{"compound": "silicon monotelluride", "space_group": "No. 36", "method": "r²SCAN", "r2SCAN electron-phonon coupling constant λ at a doping of 0.05 electrons per atom": 2.06, "logarithmic average phonon frequency ω_log at a doping of 0.05 electrons per atom in r2SCAN [meV]": 4.2, "r2SCAN-based critical temperature for superconductivity in anisotropic theory under n-type doping of 0.05 electrons per atom [K]": 8.6, "superconducting critical temperature Tc with 0.05 added electrons per atom in r2SCAN [K]": 8.4}
{"compound": "platinum disulfide", "space_group": "No. 164", "method": "r²SCAN", "r2SCAN electron-phonon coupling constant λ at a doping of 0.05 electrons per atom": 0.43, "logarithmic average phonon frequency ω_log at a doping of 0.05 electrons per atom in r2SCAN [meV]": 22.5, "r2SCAN-based critical temperature for superconductivity in anisotropic theory under n-type doping of 0.05 electrons per atom [K]": 1.5, "superconducting critical temperature Tc with 0.05 added electrons per atom in r2SCAN [K]": 1.4}